Within DFT-r2SCAN, Bi1 O6 Sb1 W1 [C2, No. 5] (remark: signs depend on the cell's orientation) is found to have a d14 of 15.9 pC/N, a d16 of -16.4 pC/N, a d21 of 10.9 pC/N, a d22 of -45.7 pC/N, a d23 of -13.6 pC/N and a d25 of -6.9 pC/N.
Ta9VO25 [I-4] was studied in DFT-r2SCAN (remark: signs depend on the cell's orientation), where its d14 equals 1.3 pC/N, its d15 equals -1.2 pC/N, its d31 equals -0.4 pC/N and its d36 equals 1.0 pC/N.
Within r2SCAN+U and HSE06, Fe1 Mg1 O10 Ti4 [Amm2, No. 38] (remark: signs depend on the cell's orientation) is found to have a d15 of 3.0 pC/N, a d24 of 0.1 pC/N, a d31 of 0.6 pC/N, a d32 of -0.7 pC/N and a d33 of 0.4 pC/N.
Within DFT-r2SCAN, chalcopyrite BeSnN2 (remark: signs depend on the cell's orientation) is found to have a d14 of 0.4 pC/N and a d36 of 3.0 pC/N.
Within r2SCAN+rVV10 and r2SCAN, Cd1 Mg2 Te3 [Cc, No. 9] (remark: signs depend on the cell's orientation) is found to have a d31 of 2.0 pC/N, a d32 of 2.0 pC/N, a d33 of -4.0 pC/N and a d35 of 0.2 pC/N.
Bi7 O18 Ta3 [P1, No. 1] was studied in DFT-r2SCAN (remark: signs depend on the cell's orientation), where its d11 equals -0.3 pC/N, its d12 equals -2.0 pC/N, its d13 equals 0.7 pC/N, its d14 equals -7.5 pC/N, its d15 equals 18.8 pC/N and its d16 equals 13.9 pC/N.
Within r2SCAN+U and HSE06, Al3 Cr1 O6 [Pc, No. 7] (remark: signs depend on the cell's orientation) is found to have a d11 of 0.8 pC/N, a d12 of 0.8 pC/N, a d13 of -0.6 pC/N, a d15 of 0.4 pC/N, a d24 of -0.3 pC/N and a d26 of 2.3 pC/N.
half-Heusler ErNiSb [F-43m, No. 216] was studied in DFT-r2SCAN (remark: signs depend on the cell's orientation), where its d14 equals 5.7 pC/N.
Al7 Bi4 Fe1 O18 [P2, No. 3] was studied in r2SCAN+U and HSE06 (remark: signs depend on the cell's orientation), where its d34 equals 0.4 pC/N and its d36 equals -0.6 pC/N.
Within r2SCAN+rVV10 and r2SCAN, Ag2 Ge1 Se1 Te2 [Cmc21, No. 36] (remark: signs depend on the cell's orientation) is found to have a d15 of -4.4 pC/N, a d24 of 5.7 pC/N, a d31 of 4.6 pC/N, a d32 of -3.9 pC/N and a d33 of -3.9 pC/N.
Within r2SCAN+rVV10 and r2SCAN, Ba5Ga4Te4S7 [Imm2] (remark: signs depend on the cell's orientation) is found to have a d15 of -4.7 pC/N, a d24 of 21.3 pC/N, a d31 of -2.5 pC/N, a d32 of -2.0 pC/N and a d33 of 5.5 pC/N.
Within r2SCAN+rVV10 and r2SCAN, Bi1 In1 S5 Sr2 [Cmc21, No. 36] (remark: signs depend on the cell's orientation) is found to have a d15 of 15.6 pC/N, a d24 of 8.4 pC/N, a d31 of 1.6 pC/N, a d32 of 6.0 pC/N and a d33 of -3.7 pC/N.
Within r2SCAN and HSE06, Cr2 Mn1 S2 Se2 [F-43m, No. 216] (remark: signs depend on the cell's orientation) is found to have a d14 of 0.4 pC/N.
Within DFT-r2SCAN, As1 Ge2 P3 Zn2 [C2, No. 5] (remark: signs depend on the cell's orientation) is found to have a d34 of 0.9 pC/N and a d36 of 0.4 pC/N.
CaLa2B10O19 (lanthanum calcium borate) [C2, No. 5] was studied in DFT-r2SCAN (remark: signs depend on the cell's orientation), where its d34 equals -7.1 pC/N and its d36 equals 1.4 pC/N.
In4 P4 S1 Zn1 [R3m, No. 160] was studied in r2SCAN+rVV10 and r2SCAN (remark: signs depend on the cell's orientation), where its d15 equals -0.5 pC/N, its d22 equals 0.4 pC/N, its d31 equals -0.1 pC/N and its d33 equals 0.8 pC/N.